Simulation summary

r2SCAN+rVV10 predicts that the etch step (*CH2)Si(CH3)3 + HCl(g) → *CH3 + SiCl(CH3)3(g) (HCl breaking the last Si-C back bond) on (101) surface of α-cristobalite SiO2 with a single-silanol density of 4.9 nm⁻² (simulation cell of 1.63 nm²) has a highest occupied level of the slab (before the step, relative to vacuum) of -7.14 eV, a lowest unoccupied level of the slab (before the step, relative to vacuum) of -1.37 eV, a highest occupied level of the slab (after the step, with any gaseous product gone, relative to vacuum) of -7.97 eV and a lowest unoccupied level of the slab (after the step, with any gaseous product gone, relative to vacuum) of -1.39 eV.
r2SCAN+rVV10 predicts that the etch step (*N)3SiF + HF(g) → (*N)2SiF2 + *NH (HF breaking the Si-N back bond) on β-Si3N4(10-10) with 4.5 NH2 and 4.5 NH per nm² (1.32 nm² cell) has a highest occupied level of the slab (before the step, relative to vacuum) of -5.01 eV, a lowest unoccupied level of the slab (before the step, relative to vacuum) of -0.74 eV and a change in the cell's outward dipole (at the transition state, from the surface before the step) of -0.29 e Å.